| Compound | Symmetry | Case | Method | Remark | Result | experiment |
|---|---|---|---|---|---|---|
| ordered Ga0.25Al0.75N | P3m1, no. 156 | - | r2SCAN | - | formation energy -1.38 eV/atom | - |
| C2 K1 O6 Sc1 | I-42d, no. 122 | - | r2SCAN | - | net magnetic moment 0.00 μB/atom | - |
| Ca3Cd2As2Se2 | Pnnm | - | r2SCAN | - | calculated band gap 1.21 eV | - |
| CaYHf8C3N7 | P2/m | (113) surface | r2SCAN | on (113), N next to Ca and Y, H to N | energy of NH3's fragments side by side in r2SCAN -1.00 eV | - |
| K2MgTiO4 | I-4 | - | HSE06 | - | calculated band gap 5.60 eV | - |
| MgAl2MoTe2S4 | R3m | - | HSE06 | - | calculated band gap 1.26 eV | - |
| AuGeAsTe | R3m | (01-12) surface | the study of adsorption in HSE06+D4 (starting from r2SCAN+rVV10's structures) | on one of two sides that nearly tie | adsorption energy of COOH by HSE06+D4 -1.28 eV | - |
| Cd1 Ge1 Sr1 | Pnma, no. 62 | elements: metals | r2SCAN+rVV10 | - | energy of the cheapest swap of two unlike atoms 1.36 eV | - |
| Ge1 N31 Sc35 | P4mm, no. 99 | - | r2SCAN | the magnetic order is undecided | largest atomic moment 0.14 μB; magnetisation 0.02 T; size of the spin polarisation at Fermi level 25 %; lead of parallel spins over the best other order 2 meV per magnetic atom | - |
| ordered Sn0.125Ge0.75Si0.125 | I-42m, no. 121 | - | the study of doping limits (r2SCAN, against HSE06's band edges) | - | p-type doping limit above the valence-band top -1.47 eV; n-type doping limit below the conduction-band bottom -0.74 eV | - |
| Ge2 Pt5 Sr1(110) | Immm, no. 71 | - | r2SCAN | - | surface energy 1.02 J/m2 | - |
| orthorhombic NiGe | Pnma, no. 62 | C interstitial (C_{i}) | r2SCAN-L | - | change of the cell's net moment with one C atom added 0.00 μB | - |
| Hf9 Mg6 N16(311) | C2/m, no. 12 | - | r2SCAN | - | ionization energy 4.28 eV | - |
| Cu3 O6 W1 | Pa-3, no. 205 | - | r2SCAN | - | calculated band gap 1.18 eV | - |
| Nd7VO4Se8 | Pbam | (010) surface | r2SCAN | - | surface energy 0.65 J/m2 | - |
| Al3 Cr1 Zr2 | R-3m, no. 166 | - | r2SCAN | - | calculated band gap 0.00 eV | - |
| As5 Au2 Cs1 Ge2 La8 Te2 | R3m, no. 160 | - | r2SCAN+rVV10 | - | net magnetic moment 0.00 μB/atom | - |
| Cl1 Li3 O1 | Pm-3m, no. 221 | - | r2SCAN | - | density 2.10 g/cm³; energy above competing phases 25 meV/atom; cohesive energy 3.77 eV/atom | - |
| Cd1 O3 Ra2 | Cmc21, no. 36 | - | HSE06 | - | calculated least direct gap 2.20 eV; calculated band gap with spin-orbit coupling 2.15 eV | - |
| TiWO4 | P21/c | - | r2SCAN | - | shear modulus 113 GPa; Young's modulus 296 GPa | - |
| Cr2RhO6 | P42/mnm | - | r2SCAN | - | density 5.74 g/cm³; energy above competing phases 0 meV/atom; cohesive energy 5.05 eV/atom; states at Fermi level 0.14 per eV per atom | - |
| Be1 Cu2 Si1 Te4 | I-42m, no. 121 | - | HSE06 | - | calculated band gap 0.87 eV | - |
| Ba6 O18 Ru4 Ti1 Tl1 | P-3m1, no. 164 | - | HSE06 | - | calculated band gap 0.00 eV | - |
| pyrochlore La2Ir2O7 | - | - | r2SCANh | - | calculated least direct gap 0.33 eV; density 8.96 g/cm³; energy above competing phases 21 meV/atom | - |
| O6 Pd1 Se2 | P-3, no. 147 | - | r2SCAN+rVV10 | - | bulk modulus 51 GPa | - |
| Ba3 O3 Pb2 | P4/nmm, no. 129 | - | r2SCAN+rVV10 | - | formation energy -2.10 eV/atom | - |
| Li2SnTeO6 | Pnn2 | (100) surface | band alignment in G0W0 (on r2SCAN's bands) | - | ionisation energy by G0W0 9.63 eV; electron affinity by G0W0 4.51 eV | - |
| N7 P3 Sc2 | P-421m, no. 113 | - | r2SCAN | - | bulk modulus 196 GPa | - |
| Cu2 S5 Sr2 Th1(10-1) | C2/m, no. 12 | - | r2SCAN | - | ionization energy 5.13 eV | - |
| B2 Cu3 O6(021) | Cmmm, no. 65 | - | r2SCAN+U+rVV10 | - | surface energy 0.78 J/m2 | - |
| Al1 N1(10-10) | - | - | r2SCAN | - | semilocal electron affinity 1.28 eV; semilocal ionisation energy 6.17 eV | Al1 N1 (P63mc): electron affinity = 1.9 eV, ionisation energy = 9.5 eV (air-exposed epitaxial film, unchanged after sputter and anneal, synchrotron ARUPS) |
| As1 Bi1 O3 | P21/c, no. 14 | - | r2SCAN | - | volume 17.2 Å³/atom | - |